First-principles data

initially bare Rh(111), after adsorbing 5.4 H per nm², reaction H(g) → H(surface), 0.75 nm² cell; rev-vdW-DF2//r2SCAN+rVV10 (remark: r2SCAN+rVV10 missed its lab check; its electronic state is in doubt; r2SCAN+rVV10's magnetism here may be an artefact); average ΔE of reaction over the coverage range from zero to the present coverage: -2.95 eV
clean Mo(110), 1,3-diisopropylimidazol-2-ylidene adsorbed, lateral cell area 1.12 nm², under 10 Pa of gas; transition-state theory on optB88-vdW//r2SCAN+rVV10 (remark: not checked against measurements); log₁₀ of the equilibrium fractional surface coverage of the undissociated molecule at 250 °C, reactions excluded: 0.0
ditungsten nitride [I4$_{1}$/amd], vacancy-mediated Ti diffusion, substituting for W, as a complex with a vacant W site; RPBE on r2SCAN geometries (remark: not checked against measurements; may be off by 1 eV or more, as the host rearranges round the W vacancy; the host's order may not be its lowest); vacancy–solute binding energy, positive for attraction: 1.40 eV
Si$_{2}$N$_{2}$O (amorphous), reaction Si-N + H2O → Si-OH + H-N of one molecule with one Si-N bond, a single typical 1.75 Å bond between the attacked Si (bound to 4 N) and the leaving N (bound to 3 Si, angles to the bond 90° and 151°); rev-vdW-DF2 on r2SCAN+rVV10 geometries (remark: barely checked against measurements; a learned potential made the glass; probably about 0.2 eV too low, to judge by coupled cluster on molecules); barrier height ΔE‡ relative to the infinitely separated molecule and glass: 2.60 eV
silicon, $\mathrm{Mn_{i}}$ center, charge 0, spin 3/2, about C3v symmetry, nucleus: Si with 4 Si at 2.34 to 2.42 Å and 1 Mn at 2.43 Å, 2.43 Å from the atom with the most spin, mean of 3 alike; DD-PBE0 on HSE06 geometries; spin density integrated over the atom's Voronoi cell: 0.049 electrons
layer of adsorbed NH$_{2}$ on β-Mo$_{2}$N(001) with mixed Mo/N termination, surface cell area 1.08 nm²; rev-vdW-DF2; work function at a coverage of 0.9 per nm²: 3.92 eV; average Bader charge per adsorbate at a coverage of 0.9 nm⁻²: -0.49 e; work function at a coverage of 3.7 per nm²: 3.27 eV; average Bader charge per adsorbate at a coverage of 3.7 nm⁻²: -0.51 e; work function at a coverage of 5.6 per nm²: 2.84 eV; average Bader charge per adsorbate at a coverage of 5.6 nm⁻²: -0.52 e
EtCpH adsorbed on Ir(211), EtCpH: 1-ethylcyclopentadiene; rev-vdW-DF2 (remark: this method missed its lab check); adsorption energy E$_{ads}$ (negative = bound): -3.48 eV; formation energy with CH$_{4}$(g) and H$_{2}$(g) as reference states: 3.62 eV
a-SiBCN (8 at.% H, Si$_{28}$B$_{24}$N$_{54}$C$_{8}$H$_{10}$ supercell), one Kr atom, bottleneck in one cell, ring of 8 Si + 3 B + 11 N, center 1.94 Å from the closest atom of the pristine glass, closest contact d(Kr–H) = 2.37 Å; r2SCAN on r2SCAN+rVV10 geometries (remark: not checked against measurements; the glass is a bond-switching model); bottleneck energy of the easiest permeation path through the glass, relative to the permeant in vacuum: 2.51 eV